Simulation summary

formula	symmetry	method	computed band gap [eV]
SrGeN$_{2}$	Pbca	HSE	3.9
Ba$_{2}$TiAs$_{3}$	Cmcm	HSE	0.0
Ba$_{2}$MgHfS$_{5}$	Cmc2$_{1}$	HSE	2.1
Ag$_{2}$Zr(PO$_{4}$)$_{2}$	P-3	r²SCAN	3.4